At the HSE06 hybrid DFT level, Au3Y3Se4S2 [R3] (remark: doubtful: it includes the strain energy of another functional's geometry) shows a mixing energy relative to AuYS₂ and AuYSe₂ in the P3m1 structure of -36.85 meV/atom.
At the DFT (PBE) level, Au₃Y₃SeS₅ [R3, #146] (remark: doubtful: the cell and its end members may not have kept one structure) shows a mixing energy relative to AuYS₂ and AuYSe₂ in the P3m1 structure of -15.14 meV/atom.